First-principles data

Crystal	Case	Method	Remark	HOMO level of the slab's upper half relative to vacuum [eV]	Conduction band minimum of the slab's upper half relative to vacuum [eV]
a rearranged form of fluorinated monoclinic HfO2(-111), with F, after replacing 2.3 O per nm² by 2 F each	1.31 nm² cell	r2SCAN+rVV10	a rebuilt layer, which a real surface needn't reach	-9.19	-3.67